FeNi$_{2}$InN (space group P4/mmm) | r2SCAN meta-GGA | occupation n_3d per Fe atom 6.7 | occupied Fe 3d band center relative to the Fermi level -2.83 eV | occupation n_3d per Ni atom 8.8 | occupied Ni 3d band center relative to the Fermi level -2.14 eV | occupation n_5s per In atom 1.3 | occupied In 5s band center relative to the Fermi level -7.27 eV
Y2Ti3O9 (space group Pnma) | r2SCAN meta-GGA | occupation n_4d per Y atom 1.1 | occupied Y 4d band centre relative to the VBM -2.76 eV | occupation n_3d per Ti atom 1.9 | occupied Ti 3d band centre relative to the VBM -3.16 eV | occupation n_2p per O atom 4.9 | occupied O 2p band centre relative to the VBM -2.16 eV